Calculated properties

## a free-standing (110) film of 4 cation layers cut from rutile (P42/mnm) TiO2, 2×1 cell, with 4 H2O taken up on each face per 38 Å² cell
r2SCAN+rVV10 results
remark: not checked against measurements; some molecules are loosely bound and turn easily; sensitive to the arrangement of H; the k-mesh can miss a band edge
E_vac − E_CBM(bulk) averaged over both faces: 4.25 eV

## NH₃(ads) on dehydrated amorphous SiO₂, 1.4 free OH per 100 Å², strained Si exposed, molecular adsorption, coverage 0.69 nm⁻²
r2SCAN+rVV10 results
remark: one small patch, and a learned potential made the glass; the surface is metastable, as it has a lower form
Q_Bader(adsorbate), net: 0.07 e
vacuum-level change caused by the adsorbate: -1.07 eV

## InGaZnO₄ (space group R3m) doped with 1.4×10²¹ cm⁻³ Sb on 11.1% of the Ga sites, Ga and Zn on separate crystal planes, periodically arranged neutral dopants, cell fixed to the undoped r2SCAN one, spin-orbit interaction omitted
HSE06 on r2SCAN geometries results
remark: not checked against measurements
mean energy of the Sb p level in the conduction band (above the valence band edge): 5.72 eV
bottom of the Sb p level in the conduction band (above the valence band edge): 5.56 eV
top of the Sb p level in the conduction band (above the valence band edge): 5.79 eV
filling of the Sb p level in the conduction band: 0.0 %
share on Sb of the Sb p level in the conduction band: 36 %

## initially bare α-Al2O3(0001), after replacing 0.7 O per nm² by 2 Cl each, 1.37 nm² cell
r2SCAN+rVV10 results
remark: from a provisional projection
mean ICOHP per Cl–Al bond, added Cl with 1 Al neighbours: -7.69 eV
mean Cl-Al bond order (ICOBI) for added Cl bonded to 1 Al: 0.92